RPBE//rev-vdW-DF2 gives SiF2CH3(ads) → CH3(ads) + SiF2(ads) on PtSi(011) with Si termination, axes b < a < c an activation barrier relative to the adsorbed reactant of 1.49 eV. r2SCAN on r2SCAN+rVV10 geometries gives a surface Mo atom (bonded to 10 Mo, and to C of the adsorbate; 0.1 Å above the adsorbate-free surface's top heavy atom) beside intact adsorbed MeCHO on bare Mo(110) (coverage 0.89 per nm²) a Q_Bader of Mo (ground state) of 0.16 e and an atoms-in-molecules (AIM) charge on Mo with the core vacancy present and its charge counted of -0.27 e. r2SCAN+rVV10 gives a Ru atom (in O3Ru; bonded to 3 O, and to 2 Cu of the surface) of the adsorbed product of the step RuO4 → RuO3* + O* on bare Cu(111) surface (surface coverage 1.14 nm⁻²) (remark: the product may have lower forms) a min. Ru-O bond distance of 1.66 Å, a largest bonded Ru–O distance of 1.91 Å, a shortest Ru–Cu bond length to the surface of 2.50 Å, a max. Ru-Cu bond length (adsorbate-substrate) of 2.56 Å and a height h above the top non-H atom of the adsorbate-free slab of 2.1 Å. HSE06 hybrid DFT gives a complex of a single vacancy and a single vacancy (VGe–VGe) in germanium-I (at the measured lattice, charge -1, spin 1/2, about Cs symmetry, nucleus: Ge with 3 Ge at 2.47 to 2.49 Å, 4.39 Å from the atom with the most spin) (remark: this charge is never the stable one; may be spin-contaminated; the isotropic part lacks core polarization) an isotropic ⁷³Ge hyperfine constant of 123 MHz and an anisotropic ⁷³Ge hyperfine coupling constant b (A∥ = a + 2b) of 8.98 MHz.